Simulation summary

Compound  Case  Theory  Remark  Initial-state zinc 1s core-electron binding energy minus its mean value in the film without defects [eV]  Zn 1s binding energy shift in the initial-state approximation, relative to the same atom without the defect [eV]
amorphous indium zinc oxide with an atomic In:Zn ratio of 2:1  Zn atom (bonded to 4 O; 3.18 Å from the defect) at interstitial H (charge -1; as a hydroxyl; nearest metals Zn at 2.3 Å, Zn at 2.4 Å, Zn at 2.7 Å, In at 2.7 Å and In at 3.0 Å)  r²SCAN  not checked against measurements; a learned potential made the glass; it may ionize in a larger cell; metals trap two of the electrons, and in HSE06 such forms are almost never as stable as charge +1; without the cell's charged background, about 0.2 eV higher per unit of positive charge; with the core hole its sign may differ  0.30  0.14
amorphous indium zinc oxide with an atomic In:Zn ratio of 1:2  Zn atom (neighbours O at 1.84, 1.92 and 1.93 Å; nearest metal Zn at 2.79 Å; 2.15 Å from the defect) at an O vacancy (charge +2; the missing O was bonded to 2 In and 2 Zn; nearest metals Zn at 2.2 Å, In at 2.5 Å, Zn at 2.6 Å, In at 2.6 Å and Zn at 3.3 Å)  r²SCAN  not checked against measurements; a learned potential made the glass; without the cell's charged background, about 0.2 eV higher per unit of positive charge; with the core hole its sign may differ  1.09  1.35
amorphous indium zinc oxide with an atomic In:Zn ratio of 1:1  Zn atom (bonded to 4 O; to 5 O without the defect; 2.54 Å from the defect) at an O vacancy (charge +2; the missing O was bonded to 2 In and 2 Zn; nearest metals Zn at 2.1 Å, In at 2.3 Å, Zn at 2.5 Å, In at 3.0 Å and In at 3.6 Å)  r²SCAN  not checked against measurements; a learned potential made the glass; includes a lasting rearrangement of the glass; without the cell's charged background, about 0.2 eV higher per unit of positive charge; with the core hole its sign may differ  0.36  0.20
non-crystalline In–Ga–Zn oxide with [In]:[Ga]:[Zn] = 1:1:2  Zn atom (bonded to 4 O; 3.31 Å from the defect) at an O vacancy with one H 2.1 Å away (charge -1; as H on metal; the missing O was bonded to 1 Ga and 3 Zn; the metals nearest to the vacant site are Ga at 1.5 Å, Zn at 1.7 Å, Zn at 1.8 Å, Zn at 2.0 Å and Zn at 3.3 Å)  r²SCAN  not checked against measurements; a learned potential made the glass; it may ionize in a larger cell; metals trap two of the electrons, and in HSE06 such forms are almost never as stable as charge +1; without the cell's charged background, about 0.2 eV higher per unit of positive charge; with the core hole its sign may differ  0.09  -0.05